Bi2Te3-type In2Te3 (R-3m, No. 166), (11-20) face, d_slab = 8.6 Å
functional: GGA-PBEsol
electron affinity: 4.89 eV

Hf2 Se1 Te3 (P3m1, No. 156), neutral vacancy on the Hf sublattice (VHf) (next to 6 Te), supercell of 24 atoms
functional: PBE+D3(BJ)
density of states within about 0.4 eV of the Fermi level: 0.483 states/eV per atom

Au1 Ge1 Sc1 (P63mc, No. 186), (10-10) face, d_slab = 3.7 Å
functional: GGA-PBEsol
calculated band gap: 0.00 eV

Bi2 Ga1 In1 (P3m1, No. 156), (11-20) face, d_slab = 9.2 Å
functional: GGA-PBE
electron affinity: 3.55 eV

Al1 Ga1 N6 Sc3 Y1 (C2, No. 5)
functional: r²SCAN
volume: 11.4 Å³ per atom

SnGeSi2O8 (Cmm2), neutral O vacancy (next to 1 Ge and 2 Si), 24-atom cell
functional: HSE06@PBE
calculated widest gap near the Fermi level: 3.296 eV
calculated gap between filled and empty levels: 3.296 eV

Al2 As1 P1 (Pmn21, No. 31), (100) face, d_slab = 3.9 Å
functional: WC
remark: doubtful: it includes the strain energy of another functional's geometry
surface energy: 0.73 J/m²

Sb1 Sc1 Se1 Te2 (R3m, No. 160)
functional: vdW-DF-C09
volume: 28.6 Å³ per atom

wurtzite BP, (10-10) face, d_slab = 5.5 Å
functional: HSE06@PBE
electron affinity: 4.17 eV

Ge1 O16 Si6 Sn1 (C2, No. 5)
functional: PBE+D3(BJ)
mean electron effective mass: 0.85 electron masses

Al1 N2 Sc1 (Pna21, No. 33), (010) face, d_slab = 6.8 Å
functional: HSE
ionization potential: 5.29 eV

B1 Ga1 P2 (R3m, No. 160)
functional: DFT-LDA
hole mass (harmonic mean over directions): 0.255 m_e

Ga4Se3S3 (P1)
functional: HSE06@PBE
calculated band gap: 2.02 eV

orpiment (As2S3) (P21/c, No. 14), ultrathin sheet, 1-layer-thick film
functional: r2SCAN+D3(BJ)
mean distance to the nearest neighbour: 2.264 Å
height between the outermost atoms: 2.535 Å
lattice constant a: 4.488 Å
lattice constant b: 11.18 Å

Ge5 N8 Si1 (Pm, No. 6), Sb at the Ge position (SbGe) (site 5 of 5), 1 in every 10 substituted
functional: r²SCAN
remark: doubtful
net spin moment of the cell: 0.333 μB
largest spin moment on one atom: 0.068 μB

Al3 Co1 Ni1 Pt1 (Amm2, No. 38)
functional: GGA-PBEsol
density of states within about 0.2 eV of the Fermi level: 0.537 states/eV per atom
spin polarisation near the Fermi level: -14.86 %
largest spin moment on one atom: 0.568 μB

LiFeAs (P4/nmm), (100) surface, 7.6 Å film
functional: GGA-PBE
mean distance to the nearest neighbour: 2.417 Å
distance between the film's outermost nuclei: 5.871 Å
shortest distance between two atoms: 2.322 Å

Ba1 O3 Ti1 (Cmm2, No. 35), neutral vacancy on the Ti sublattice (VTi), (110)-oriented, in-plane biaxial strain of +2.4%, supercell size 30 atoms
functional: r²SCAN
net spin moment of the cell: 4 μB
largest spin moment on one atom: 0.532 μB

In2Al2S5O (C2)
functional: GGA-PBEsol
hole mass (harmonic mean over directions): 1.111 m_e
energy of mixing from InAlO3 and InAlS3 in the R32 structure: 77.46 meV/atom

MoPBr (R3m), sheet, 1 layer
functional: PET-MAD-S 1.6 (machine-learned potential)
remark: doubtful: it includes the strain energy of another functional's geometry
formation energy: -0.28 eV per atom

HfSn4S10 (C2/m), sheet, 2 layers
functional: MACE-MPA-0+D3(BJ) (machine-learned potential)
cleavage energy: 0.37 J/m²

Mo1 Se4 W1 (Pmma, No. 51)
functional: PBE+D3(BJ)
volume: 19.8 Å³ per atom

Pt4 S3 Se3 Te2 (Pm, No. 6)
functional: r²SCAN
density of states within about 0.4 eV of the Fermi level: 0.187 states/eV per atom

B2 Fe1 V1 (Amm2, No. 38), (010) face, d_slab = 6.0 Å
functional: GGA-PBE
net magnetic moment: 0.47 μB per atom